compound & system & theory & remark & calculated change in E_g with doping (host-like valence edge to host-like conduction edge) [eV] \\
\hline
Te-doped InAlP₂ (P4̅m2), 1.56% Te_P, 3.4×10²⁰ cm⁻³ & ordered-alloy model without spin-orbit coupling, periodic arrangement of neutral dopant atoms, undoped bulk r2SCAN cell dimensions & TASK on r²SCAN geometries & the same calculation in HSE06 missed its lab check; the band edge that is followed isn't the host's outermost in this method & -0.035 \\
InSb (F-43m) at a substitutional N doping level of 9.0×10²⁰ cm⁻³ (Sb-site dopant fraction x = 6.25%) & neutral dopants in a periodic supercell, lattice constants fixed at the undoped r2SCAN+rVV10 values, without SOC & HSE06 on r²SCAN geometries & this method missed its lab check; the doped cell's gap is inverted; the doped cell is a semimetal & -0.728 \\